DFT results

Calculations on Al3CuRu (I4mm) (+6.75% [110]/[001] shear strain) with r2SCAN yield a reflectance (589 nm) of 49.33 %, a RI at 589 nm of 3.186, an extinction coefficient κ (λ = 589 nm) of 2.762, a RI at 193 nm of 1.551 and an extinction coefficient κ (λ = 193 nm) of 2.539.
With PBEsol, we obtain for Ca2HfNbSe6 (P4/mmm) (on the lattice of Sr2HfNbSe6) a reflectance (589 nm) of 35.10 %, a RI at 589 nm of 2.465, an extinction coefficient κ (λ = 589 nm) of 1.785, a RI at 193 nm of 1.597 and an extinction coefficient κ (λ = 193 nm) of 1.666.
Calculations on IrSr2 (C2/m) with r2SCAN yield a reflectance (589 nm) of 40.09 %, a RI at 589 nm of 2.554, an extinction coefficient κ (λ = 589 nm) of 2.103, a RI at 193 nm of 1.030 and an extinction coefficient κ (λ = 193 nm) of 1.198.
Calculations on Hg6STe5 (P3m1) with r2SCAN yield a reflectance (589 nm) of 33.36 %, a RI at 589 nm of 3.486, an extinction coefficient κ (λ = 589 nm) of 0.894, a RI at 193 nm of 1.516 and an extinction coefficient κ (λ = 193 nm) of 1.958.
With r2SCAN, we obtain for Co2Ga2Hf2IrRh (P-4m2) a reflectance (589 nm) of 44.84 %, an extinction coefficient κ (λ = 589 nm) of 1.626 and a RI at 193 nm of 1.753.
With PBEsol, we obtain for Hf2Ru (I4/mmm) (with the lattice vectors of Nb2Ru) a reflectance (589 nm) of 45.88 %, a RI at 589 nm of 3.584, an extinction coefficient κ (λ = 589 nm) of 2.340, a RI at 193 nm of 1.530 and an extinction coefficient κ (λ = 193 nm) of 2.194.
With r2SCAN-L, we obtain for MgAl2O4 spinel (Fd-3m) (+1.5% uniaxial strain along [111]) a reflectance (589 nm) of 7.016 %, a RI at 589 nm of 1.721, an extinction coefficient κ (λ = 589 nm) of 0.000, a RI at 193 nm of 1.966 and an extinction coefficient κ (λ = 193 nm) of 0.170. Experimentally, unstrained MgAl2O4 (spinel, Fd-3m) has a refractive index of 1.719 (at 589 nm, artificial).
With WC, we obtain for NiV7 (I4/mmm) a reflectance (589 nm) of 62.48 %, a RI at 589 nm of 2.639, an extinction coefficient κ (λ = 589 nm) of 3.859, a RI at 193 nm of 0.790 and an extinction coefficient κ (λ = 193 nm) of 2.122.
Calculations on Nb5MoSi2 (P-4m2) (on the lattice of V5MoSi2) with PBEsol yield a reflectance (589 nm) of 59.69 %, a RI at 589 nm of 3.223, an extinction coefficient κ (λ = 589 nm) of 3.762, a RI at 193 nm of 1.907 and an extinction coefficient κ (λ = 193 nm) of 2.839.
With TASK, we obtain for Al4As3Bi3Ga2 (P3m1) (with the lattice vectors of Ga2Al4As3Sb3) a reflectance (589 nm) of 30.66 %, a RI at 589 nm of 3.459, an extinction coefficient κ (λ = 589 nm) of 0.267, a RI at 193 nm of 1.535 and an extinction coefficient κ (λ = 193 nm) of 2.577.
With N12, we obtain for Hf2Co3Si4 (P-3m1) a reflectance (589 nm) of 49.40 %, a RI at 589 nm of 3.121, an extinction coefficient κ (λ = 589 nm) of 2.773, a RI at 193 nm of 1.621 and an extinction coefficient κ (λ = 193 nm) of 2.896.
Calculations on Lu3Sb4Sc (Pm-3m) ([111] axis strained uniaxially by +3%) with rMS-RPBEl yield a reflectance (589 nm) of 44.53 %, a RI at 589 nm of 3.723, an extinction coefficient κ (λ = 589 nm) of 2.131, a RI at 193 nm of 1.475 and an extinction coefficient κ (λ = 193 nm) of 2.047.
With PBEsol, we obtain for AlRuS6Sr2 (Fm-3m) a reflectance (589 nm) of 32.43 %, a RI at 589 nm of 2.619, an extinction coefficient κ (λ = 589 nm) of 1.552, a RI at 193 nm of 1.867 and an extinction coefficient κ (λ = 193 nm) of 1.649.
With r2SCAN, we obtain for WNi3 (P63/mmc) (+2.4% biaxial strain in the (11-20) plane) a reflectance (589 nm) of 65.85 %, a RI at 589 nm of 4.864, an extinction coefficient κ (λ = 589 nm) of 4.752, a RI at 193 nm of 1.121 and an extinction coefficient κ (λ = 193 nm) of 2.229.
With PBEsol, we obtain for Ba2CuO3 (Immm) (ε_biax = +1.2% in the (001) plane) a reflectance (589 nm) of 16.02 %, a RI at 589 nm of 2.232, an extinction coefficient κ (λ = 589 nm) of 0.430, a RI at 193 nm of 2.192 and an extinction coefficient κ (λ = 193 nm) of 0.726.
Calculations on Au3In2Pd3 (Pmmm) ([001] axis strained uniaxially by -1.5%) with LDA yield a reflectance (589 nm) of 59.26 %, a RI at 589 nm of 2.457, an extinction coefficient κ (λ = 589 nm) of 3.489, a RI at 193 nm of 1.484 and an extinction coefficient κ (λ = 193 nm) of 1.811.